Calculated properties

According to SG4, the (10-10) surface of Sc2ZrAl6 (P6/mmm) (13.3 Å film) has an electron work function of 4.23 eV.

According to HSE03, a slab cut parallel to the (101̄0) plane of GdPdSb (~8 Å thick, outermost Pd replaced by Pt) has an electron work function of 4.38 eV.

According to AM05, a (112̄0)-oriented surface of LaYZn₂In₂ (P3̄m1) (9.3 Å slab) has an electron work function of 3.18 eV.

At the vdW-DF2 level, a (001)-oriented surface of CaPdIn₂ (Cmcm) (15.5 Å slab) shows an electron work function of 4.01 eV.